Q: What does HSE06 hybrid DFT give for Ag4HClBr2 in #10?
A: The density is 6.464 g/cm³, the mean distance to the nearest neighbour is 2.368 Å, the lattice constant a is 6.873 Å, the lattice constant b is 3.785 Å, the lattice constant c is 6.918 Å and the β of the conventional cell is 116.4 °.

Task: estimate the r2SCAN meta-GGA result for CsP3 in #140.
Answer: density 2.458 g/cm³, mean distance to the nearest neighbour 2.412 Å, lattice constant a 8.008 Å, lattice constant c 9.518 Å and mean distance from the Cs site to its 8 nearest neighbours 3.802 Å